{"formula": "V2Mo2O11 (vanadium molybdenum oxide)", "sg": "P-1, #2", "case": "lithium at an interstitial site (Li_i)", "xc": "r2SCAN meta-GGA", "ΔV_rel(Li_i) [Å3]": 6.5, "change in total cell magnetisation on addition of one lithium atom [Bohr magnetons]": 0.00}